formula, symmetry, system, theory, remark, result
amorphous SiO2 with a surface concentration of 1.4 free –OH sites/nm², -, "etch step (*O)3Si(OH) + HF(g) → (*O)2SiF(OH) + *OH (HF breaking the Si-O back bond, with a neighbouring group of the surface as the proton's relay), four-coordinate Si site, Si-O = 1.62/1.64/1.64/1.66 Å in the initial state, 1.64 Å bond dissociates, 1.45 nm² periodic cell", rev-vdW-DF2//r²SCAN+rVV10, "r2SCAN+rVV10 missed its lab check on barriers; one patch of a glass that a learned potential made; one site of one small amorphous model; other bonds change too; the surface is metastable, as it has a lower form", activation barrier relative to the adsorbed reactants 1.63 eV; transition-state energy relative to the separated reactants 1.04 eV; reverse barrier height 1.89 eV
"fluorinated monoclinic HfO2(-111), with 18.3 F per nm², after adding 3.1 HF per nm²", -, "one impact of a neutral 25 eV Ar atom, perpendicular incidence, path 1.60 Å from one F lying 2.5 Å below the top and 0.76 Å from a second F lying 3.6 Å below the top, slab temperature 0 K, depths referenced to the highest host atom, positive downward", r²SCAN molecular dynamics, "the total energy wasn't well conserved; one trajectory, not a mean", potential energy change ΔV at 36.8 fs along the trajectory 2.20 eV; potential energy change ΔV at 43 fs along the trajectory 6.17 eV; potential energy change ΔV at 48.4 fs along the trajectory 9.08 eV; potential energy change ΔV at 88.4 fs along the trajectory 11.64 eV; potential energy change ΔV at 185.9 fs along the trajectory 9.39 eV; potential energy change ΔV at 286.4 fs along the trajectory 8.07 eV
alpha-Al2O3, R-3c, "Be on Al's site, net spin 2 μB at charge +1 and 1 μB at charge 0", HSE06 + one-dimensional multiphonon theory, "from an extrapolated curve; such values missed their lab check badly, and real capture can be far faster", "hole capture cross section by direct multiphonon emission at room temperature for the defect in charge state 0 2.2e-15 cm²; hole capture cross section by direct multiphonon emission at 150 K for the defect in charge state 0 3.2e-15 cm²; hole capture cross section by direct multiphonon emission at 450 K for the defect in charge state 0 1.8e-15 cm²; direct multiphonon rate coefficient for hole capture at room temperature into the defect with initial charge q = 0 1.8e-08 cm³/s; local Arrhenius activation energy of the cross-section for capturing a hole at charge 0, near 300 K -0.01 eV"
"aqueous oxidation of the Si(OH)F-Si back bond at an edge site of an H-capped Si10 cluster modelling silicon (100), by H2O2 with HCl", -, "3 more explicit waters, c(etchant) = 1 mol/L, etchant preassembled, oxidation in multiple steps", ωB97M-V/SMD//B3LYP-D4, this method missed its lab check, Δ‡G at 25 °C (greatest increase from the reactants or any preceding local minimum) 70.3 kJ mol⁻¹; log10(k_Eyring/s⁻¹) per bond at 25 °C with 1 mol/L pre-associated etchant 0.5
B substituting for Si at the coincidence interface of tetragonal MoSi2(110) with N-terminated TiN(111), -, "1 solute per 0.71 nm², 4:9 surface unit cell match, twist angle 0.1°, TiN strain 0.9% and 0.6%", RPBE, "not checked against measurements; an idealized interface, with no sites tried inside the TiN; the solute relaxes over 1 Å off that site", "E_seg at the most stable segregation site, relative to a substitutional site in bulk MoSi2 (negative if bound) -0.94 eV"
monoclinic Ga2O3, -, "pair made of a Ca atom occupying a Ga lattice site and a Si atom occupying a Ga lattice site, defect charge +1, S = 1/2, Ga positions (4 × O, d_avg = 1.84 Å) and (6 × O, d_avg = 2.00 Å), ~C1 point symmetry", PBEsol on HSE06 geometries, -, summed spin population Σρ(Ca) 0.00 electrons; summed spin population Σρ(Ga) -0.01 electrons; summed spin population Σρ(O) 1.02 electrons; summed spin population Σρ(Si) 0.00 electrons
HfSiO4, I41/amd, "Si on Hf's site next to Si on Hf's site, charge +3, spin 3/2, about C1 symmetry, nucleus: Si with 4 O at 1.60 to 1.67 Å, part of the defect, 4.03 Å from the atom with the most spin", HSE06, the isotropic part lacks core polarization, ²⁹Si isotropic hyperfine coupling constant 0.10 MHz; axial component b of the ²⁹Si hyperfine tensor (A∥ = a + 2b) -0.17 MHz
amorphous Ga-Zn-O with Ga:Zn = 1:1, -, "Ga atom (with a share of the trapped electrons; neighbours O at 1.89 and 1.96 Å; H at 1.64 Å; nearest metal Ga at 2.49 Å; 1.23 Å from the defect) at an O vacancy holding one H (charge -1; as H on metal; the missing O was bonded to 2 Ga and 1 Zn; nearest metals Ga at 1.2 Å, Ga at 1.8 Å, Zn at 2.1 Å, Ga at 3.4 Å and Ga at 3.7 Å)", r²SCAN ΔSCF, "not checked against measurements; a learned potential made the glass; metals trap two of the electrons; without the cell's charged background, about 0.2 eV higher per unit of positive charge", core-electron binding energy shift ΔCEBE of Ga 2p from the Ga mean in the defect-free film -0.22 eV
CF4* dissociation to CF3* + F* at the (100) surface of iridium, -, -, r²SCAN+rVV10//rev-vdW-DF2, the same calculation in rev-vdW-DF2 missed its lab check, barrier height from the adsorbed reactant to the transition state 1.98 eV; transition-state energy relative to the gas-phase reactant 1.74 eV
rock-salt MgO, -, "pair made of a Ti atom occupying a Mg lattice site and a vacant O site, charge +1, spin 1/2, about C2v symmetry, nucleus: O with 5 Mg at 2.11 to 2.12 Å and 1 Ti at 2.13 Å, 2.13 Å from the atom with the most spin", DD-PBE0 on HSE06 geometries, "the sign means little, as η is near 1", ¹⁷O NQCC 0.72 MHz
protolytic ligand exchange Ni(acac)2 + HI → Ni(acac)I + Hacac in the gas phase, -, "Hacac: acetylacetone (enol), acac: acetylacetonate", ωB97X-D3(BJ), a ground state's spin is unsure, "Ni–O bond distance (reacting bond, first reactant) 1.93 Å; Ni–O Mayer bond order in the first reactant (reacting bond) 1.03; first reactant's Hirshfeld charge on nickel 0.42 e"
bare β-Si3N4(10-10), -, "etch step CH2F2(g) → CH2F (on 1 N) + F (on 1 Si), with the surface's N-Si parted (CH2F2 breaking its C-F bond), 1.32 nm² cell", transition-state theory on RPBE//r²SCAN+rVV10, not checked against measurements, "log₁₀ k at 25 °C (barrier crossing from the start of the path, k in s⁻¹) 11.6; log₁₀ k at 250 °C (barrier crossing from the start of the path, k in s⁻¹) 11.9; log₁₀ k at 600 °C (barrier crossing from the start of the path, k in s⁻¹) 12.1"
the reaction SiCl4* → SiCl3* + Cl* on Si-terminated NiSi2(111) precovered with 3.5 CH3 per nm², -, 1.15 nm² cell, harmonic transition-state theory on rev-vdW-DF2, this method missed its lab check on clean surfaces' barriers; the saddle is mainly another motion than the bond's breaking, "log10(k1/s⁻¹), forward step, T = 200 °C 2.9; log10(k1/s⁻¹), forward step, T = 300 °C 4.6; log10(k1/s⁻¹), forward step, T = 400 °C 5.7; log10 of the backward rate constant in site⁻¹ s⁻¹ at 300 °C and unit coverages -2.9; log10 of the reactive sticking coefficient at 300 °C, neglecting site blocking by the layer -7.7"
Si-I, -, "pair made of a S substitutional and a Se substitutional, charge +1, spin 1/2, about C3v symmetry, nucleus: Si with 4 Si at 2.35 to 2.37 Å, 3.79 Å from the atom with the most spin, mean of 6 alike", r²SCAN on HSE06 geometries, probably depends on the cell's size; sensitive to the k-mesh, net spin within the atom's Voronoi cell 0.009 electrons
rutile TiO2, P42/mnm, "Rh on Ti's site, charge +2, spin 3/2, about C2 symmetry, nucleus: O with 1 Rh at 1.95 Å and 2 Ti at 1.96 to 1.99 Å, 1.95 Å from the atom with the most spin, mean of 2 alike", HSE06, the ground state is unsure, isotropic ¹⁷O HFCC -2.25 MHz; ¹⁷O dipolar hyperfine coupling T (A∥ = a_iso + 2T) 3.67 MHz; ¹⁷O NQCC -4.46 MHz; quadrupolar asymmetry parameter ηQ 0.63; net spin within the atom's Voronoi cell 0.104 electrons; s contribution to the site's PAW-sphere spin magnetisation 0.001 electrons